DFT results

a Co7Pt(111) slab [No. 225] was studied in RPBE, where its non-dissociative N2 adsorption energy with the RPBE functional equals -0.23 eV.